Computed values

Si-terminated C49-TiSi2(021) surface with one Si atom 5.4 Å below it replaced by Ti, setting with a < c < b by r2SCAN+rVV10 on rescaled rev-vdW-DF2 geometries (remark: the same calculation in rev-vdW-DF2 missed its lab check on pure metals; the real surface would probably be partly covered by its own adatoms) → formation energy of substitutional Ti on the Si site (referenced to the elemental solids) 0.53 eV
β-Si3N4(0001) surface with 6.0 NH2/nm² and 6.0 NH/nm², reaction CoCp(CO)2 → Co(C5H5)(CO)* + CO (neutral ligand's displacement), surface supercell of 1.50 nm² by HSE06-D3(BJ)//r2SCAN+rVV10 with a ωB97M-V cluster correction (remark: not checked against measurements; a spin crossing wasn't calculated) → overall activation energy, largest rise from any state to a later one, with desorption included 0.92 eV
the reactant complex of the gas-phase oxidative addition RhCl(CO) + Cl2 → RhCl3(CO), triplet by PW6B95-D3(BJ)//ωB97X-D3(BJ) (remark: not checked against measurements) → H(298 K) − ΣH(free reactants, 298 K) -31.1 kJ mol⁻¹
amorphous multicomponent oxide with In, Ga and Zn cations in a mole ratio of 1:4:1, O atom (bonded to 2 In, 1 Ga and 1 Zn; 3.21 Å from the defect) at an O vacancy holding one H (charge +1; as H on metal; the missing O was bonded to 2 Ga and 1 Zn; nearest metals Zn at 1.6 Å, Ga at 1.7 Å, Ga at 3.1 Å, Ga at 3.1 Å and Ga at 3.3 Å) by LAK on r2SCAN geometries (remark: such values missed their lab check; a learned potential made the glass) → nuclear quadrupole coupling constant C_Q of ¹⁷O 1.73 MHz
the reaction CHCHN* → C2H2* + N* on Al-terminated Ni2Al3(10-11) by RPBE//rev-vdW-DF2 (remark: not checked against measurements) → reaction energy with each species adsorbed separately -0.97 eV
rhombohedral AlLaO3, Mg-N pair (MgAl–NO), charge +2, atom: Al with 4 O at 1.72 to 1.96 Å and 1 N at 1.84 Å, 1.8 Å from the defect by DFT-r2SCAN → ground-state Bader charge of Al 2.47 e, defect-induced change in the Bader charge on aluminum -0.05 e
hydroxylated wurtzite ZnO(0001), with 5.6 bridging OH per nm², reaction O-H* + O-ZnMe* → (O)2Zn* + CH4 (later ligand exchange; following O-H* + ZnMe2 → O-ZnMe* + CH4; the grafted Zn is bonded to one O and one OH of the surface), 1.08 nm² cell by r2SCAN+rVV10 (remark: the polar slab has an unscreened field) → highest occupied orbital energy E_HOMO of the unreacted slab (vacuum level at zero) -5.14 eV, lowest unoccupied energy level of the starting slab with respect to vacuum -3.60 eV, outward dipole change Δμ per cell (TS − initial surface) 0.18 e Å
an O vacancy with added H near the interface of SiO2 on the polar faces of GaN, 5.8 Å into the amorphous SiO2 from interface 1, the Ga face, (0001), of GaN against SiO2 by DFT-r2SCAN (remark: one site in one model; the passivant doesn't stay bonded at the defect; the defect moves or rebonds away from this site; not checked against measurements) → H binding energy (positive if bound) relative to interstitial H 3.9 Å into amorphous SiO2, Fermi level at the VBM of GaN -0.24 eV, binding energy of H relative to an interstitial H 3.9 Å into the amorphous SiO2, E_F at the GaN midgap (positive = bound) -0.24 eV
adsorbate-free Pd(111), Cl atom (in Cl3Si; bonded to Si; one of 2 alike) of reacted SiCl4 (split into Cl3Si (on Pd) and Cl (on Pd)), surface coverage 0.95 nm⁻² by r2SCAN ΔSCF on r2SCAN+rVV10 geometries (remark: its lab check passed, but had no case like this; other products may be lower) → E_B(Cl 2p3/2) (E_F = 0, calibrated to one experimental line) 198.28 eV
bare RuO2(110), etch step CF4(g) → CF3 (on 1 Ru) + F (on 1 Ru), where the CF3 is held only through its F, with no bond from its C to the surface (CF4 breaking its C-F bond), 1.18 nm² cell by transition-state theory on rev-vdW-DF2//r2SCAN+rVV10 (remark: not checked against measurements; its electronic state is in doubt; r2SCAN+rVV10's magnetism here may be an artefact) → log10 of the rate per empty site in s⁻¹ for gas-phase reactant at 1 Torr crossing the barrier at 25 °C -16.6, log10 of the rate per empty site in s⁻¹ for gas-phase reactant at 1 Torr crossing the barrier at 250 °C -8.4, log10 of the rate per empty site in s⁻¹ for gas-phase reactant at 1 Torr crossing the barrier at 600 °C -3.8, log10 of the surface reaction rate constant in s⁻¹ at 25 °C, from the adsorbed state -10.9, log10 of the surface reaction rate constant in s⁻¹ at 250 °C, from the adsorbed state -0.7, log10 of the surface reaction rate constant in s⁻¹ at 600 °C, from the adsorbed state 4.7
hydrogenated amorphous carbon (a-C:H) with 36% H (modelled as C96H54), reaction C-C + HBr → C-Br + H-C of one molecule with one C-C bond, at one 1.58 Å bond picked for a low transition state, with the attacked C bonded to 1 H and 2 C, and the leaving C to 4 C at angles of 91°, 113° and 133° to the bond by r2SCAN+rVV10 (remark: the glass is a bond-switching model; the search may have missed a lower form) → zero-point contribution to the energy of reaction (referenced to the isolated molecule and pristine glass) 0.20 eV
a (110) superlattice of perovskite BaTiO3 and BaSnO3, 2 and 2 cation planes in turn, stress-free, space group Pma2, pseudocubic axes a ≤ b by DFT (LDA) (remark: the same calculation in PBEsol on the r2SCAN+rVV10 structure missed its lab check) → ε_∞ along a 5.33, high-frequency dielectric constant along b 5.33, optical permittivity ε_∞ along c 5.08